Calculated properties

DD-RSH-CAM predicts that rhombohedral nickel metasilicate (NiSiO3) (R-3) (-0.75% uniaxial deformation along [0001]) has a highest spin magnetic moment among all atomic sites of 1.839 μB.
HSE06 predicts that trigonal Cd3 Hg1 Mg2 S6 (P3m1) has a calculated direct gap Eg,dir of 1.903 eV.